{"formula": "the gas-phase dissociative ionization e⁻ + CrCl3 → CrCl2 + Cl⁺ + 2 e⁻", "xc": "B2GP-PLYP-D3(BJ)//ωB97X-D3(BJ)", "remark": "not checked against measurements", "thermochemical threshold energy at 0 K [eV]": 15.75}
{"formula": "gas-phase dissociative ionization e⁻ + AlMe2(SiMe3) → AlMe2⁺ + SiMe3 + 2 e⁻", "xc": "ωB97M-V//ωB97X-D3(BJ)", "remark": "not checked against measurements", "thermochemical threshold energy at 0 K [eV]": 9.02}